Calculated properties

Task: estimate the PBEsol result for Mg4SnS4Te in R3m, #160 (constrained to the Cd4SnS4Te lattice) (remark: without LO-TO splitting).
Answer: highest phonon wavenumber at q = 0 (without LO–TO splitting) 319 cm-1

Q: What does SevenNet-l3i5 (machine-learned potential) give for BaAu3Si in I4mm, #107 (remark: without LO-TO splitting)?
A: The highest phonon wavenumber at q = 0 (without LO–TO splitting) is 277 cm-1.

Task: estimate the HSE06 result for InBiO2 in P6_3/mmc, #194 (remark: without LO-TO splitting).
Answer: highest phonon wavenumber at q = 0 (without LO–TO splitting) 544 cm-1

Q: What does PBEsol give for Mg2HfZrPt4 in P4/mmm (remark: without LO-TO splitting)?
A: The highest phonon wavenumber at q = 0 (without LO–TO splitting) is 285 cm-1.